DFT (PBEsol) gives Ca2Au3 in P-3m1 (remark: without LO-TO splitting) a highest optical phonon frequency at Γ of 199 1/cm.
MACE-MPA-0 (machine-learned potential) predicts that Cu2GeSSe2 in Cmc21 ((010) plane strained biaxially by -1.2%) (remark: without LO-TO splitting) has a highest optical phonon frequency at Γ of 294 1/cm.
DFT (PBEsol) predicts that Cs2PtF4Cl2 in I4/mmm (-1% uniaxial strain along [001]) (remark: without LO-TO splitting) has a highest optical phonon frequency at Γ of 554 1/cm.
r2SCAN meta-GGA gives Rh2ZnAl in Fm-3m (ε_[001] = +1%, uniaxial) (remark: without LO-TO splitting) a highest optical phonon frequency at Γ of 303 1/cm.